compound & system & method & remark & log10 of the desorption rate constant in s⁻¹ (200 °C) & log10 of the desorption rate constant in s⁻¹ (300 °C) & log10 of the desorption rate constant in s⁻¹ (400 °C) \\
\hline
CH$_2$CHCCH(ads) on the mixed Ni–Si termination of NiSi(010) (unit cell edges b < a < c) & - & detailed balance with unit sticking on r²SCAN+rVV10//rev-vdW-DF2 & the same calculation in rev-vdW-DF2 missed its lab check on binding energies & -21.6 & -14.4 & -9.3 \\
adsorbed CH$_3$C(O)NCH$_2$ on Rh(111) & - & detailed balance with unit sticking on rev-vdW-DF2 & this method missed its lab check on binding energies & -6.4 & -2.0 & 1.1 \\
SiF$_3$CH$_3$ adsorbed on Ru/Si-terminated CsCl-type RuSi(110) & - & detailed balance with unit sticking on r²SCAN+rVV10//rev-vdW-DF2 & the same calculation in rev-vdW-DF2 missed its lab check on binding energies & 12.2 & 12.7 & 12.9 \\
HCN adsorbed on the silicon-terminated (021) face of the C49 polymorph of TiSi$_2$ (a axis shortest, b axis longest) & - & detailed balance with unit sticking on RPBE//rev-vdW-DF2 & the same calculation in rev-vdW-DF2 missed its lab check on binding energies & 5.8 & 7.8 & 9.2 \\
Al(N(CH$_3$)$_2$)F$_2$ adsorbed on Al/Ir-terminated IrAl(110) & - & detailed balance with unit sticking on rev-vdW-DF2 & this method missed its lab check on binding energies & -8.5 & -3.8 & -0.5 \\
CH3 adsorbed on Si-terminated hexagonal MoSi2(10-11) & - & detailed balance with unit sticking on r²SCAN+rVV10//rev-vdW-DF2 & the same calculation in rev-vdW-DF2 missed its lab check on binding energies & -8.6 & -4.3 & -1.3 \\
AlHF2 adsorbed on Al/Rh-terminated RhAl(110) & - & detailed balance with unit sticking on optB88-vdW//rev-vdW-DF2 & the same calculation in rev-vdW-DF2 missed its lab check on binding energies & -9.7 & -5.1 & -1.9 \\
SiF$_3$CH$_3$(ads) on Mo$_3$Si(110) with Si termination & - & detailed balance with unit sticking on optB88-vdW//rev-vdW-DF2 & the same calculation in rev-vdW-DF2 missed its lab check on binding energies & 11.7 & 12.3 & 12.6 \\
HiPr-amd adsorbed on Ni-terminated δ-Ni2Si(100) (axes b < a < c) & HiPr-amd: N,N'-diisopropylacetamidine & detailed balance with unit sticking on optB88-vdW//rev-vdW-DF2 & the same calculation in rev-vdW-DF2 missed its lab check on binding energies & -1.5 & 2.2 & 4.8 \\
AlH(CH3)F adsorbed on Al-terminated Al3Ta(110) & - & detailed balance with unit sticking on optB88-vdW//rev-vdW-DF2 & the same calculation in rev-vdW-DF2 missed its lab check on binding energies & -2.6 & 0.9 & 3.4 \\
SiHF3 adsorbed on Mo(321) & - & detailed balance with unit sticking on r²SCAN+rVV10//rev-vdW-DF2 & the same calculation in rev-vdW-DF2 missed its lab check on binding energies; some starts fell apart, so it may be short-lived & 10.0 & 10.9 & 11.4 \\
Al(N(CH3)2)2F adsorbed on Al/Co-terminated CoAl(110) & - & detailed balance with unit sticking on optB88-vdW//rev-vdW-DF2 & the same calculation in rev-vdW-DF2 missed its lab check on binding energies & -8.5 & -3.6 & -0.2 \\
Si3H8 adsorbed on Si-terminated NbSi2(10-12) & - & detailed balance with unit sticking on rev-vdW-DF2 & this method missed its lab check on binding energies; some starts fell apart, so it may be short-lived & 2.6 & 5.5 & 7.5 \\
adsorbed NO on Co/Si-terminated CoSi$_2$(110) & - & detailed balance with unit sticking on optB88-vdW//rev-vdW-DF2 & the same calculation in rev-vdW-DF2 missed its lab check on binding energies & -6.0 & -2.2 & 0.4 \\
CH$_3$Br(ads) on Al$_3$Ti(110) with Al termination & - & detailed balance with unit sticking on rev-vdW-DF2 & this method missed its lab check on binding energies & 11.3 & 11.7 & 12.1 \\
SiH3OC(CH3)(CHC(CH3)(O)) adsorbed on Si-terminated IrSi(011) (axes b < a < c) & - & detailed balance with unit sticking on rev-vdW-DF2 & this method missed its lab check on binding energies; a lower, chelated state may have been missed & 0.3 & 3.6 & 5.9 \\